Computed values

amorphous Si30B8O72 (borosilicate glass, 4 B : 15 Si), one HF molecule / r2SCAN+rVV10 (remark: not checked against measurements; the glass is a bond-switching model; in some cells one of the path's saddles is unconfirmed, so the barrier may be too low) / barrier to permeation (highest point of the easiest path through the glass, relative to the free gas, median over 5 cells) -0.03 eV / barrier to permeation with zero-point energy (highest point of the easiest path through the glass, relative to the free gas, median over 5 cells) 0.06 eV / barrier to diffusion (highest point of the easiest path through the glass, relative to the lowest site, median over 5 cells) 0.62 eV / barrier to diffusion with zero-point energy (highest point of the easiest path through the glass, relative to the lowest site, median over 5 cells) 0.62 eV
SnO2 with an amorphous structure, one Kr atom, diffusion bottleneck in a single cell, its center 1.55 Å from the closest atom of the guest-free glass, closest contact d(Kr–O) = 2.51 Å / PBE0-D3(BJ) on r2SCAN+rVV10 geometries (remark: not checked against measurements; a learned potential made the glass; bonds of the glass change; what the saddle joins is unconfirmed; one of the path's saddles is unconfirmed, so the barrier may be too low; a lower path may be missing; the top is approximate, as no saddle converged) / barrier to permeation (highest point of the easiest path through the glass, relative to the free gas) 6.44 eV / barrier to diffusion (highest point of the easiest path through the glass, relative to the lowest site) 3.44 eV
Y2Si2O7 with an amorphous structure, one Ne atom, at one cell's bottleneck, in a ring of 3 Y, 2 Si and 5 O atoms, centred 1.42 Å from the nearest atom of the undisturbed glass, closest contact Ne to O 2.32 Å / PBE0-D3(BJ) on r2SCAN+rVV10 geometries (remark: not checked against measurements; a learned potential made the glass; bonds of the glass change) / barrier to permeation (highest point of the easiest path through the glass, relative to the free gas) 1.46 eV / barrier to diffusion (highest point of the easiest path through the glass, relative to the lowest site) 1.34 eV
standard-density a-SiO2 network prepared by the bond-switch technique, one NO molecule, at one cell's bottleneck, in a ring of 7 Si and 7 O atoms, centred 2.3 Å from the nearest atom of the undisturbed glass, closest contact N to O 2.52 Å / PBE0-D3(BJ) on r2SCAN+rVV10 geometries (remark: not checked against measurements; the glass is a bond-switching model; the search can miss sites where the gas takes an electron or reacts) / barrier to permeation (highest point of the easiest path through the glass, relative to the free gas) 0.89 eV / barrier to diffusion (highest point of the easiest path through the glass, relative to the lowest site) 1.18 eV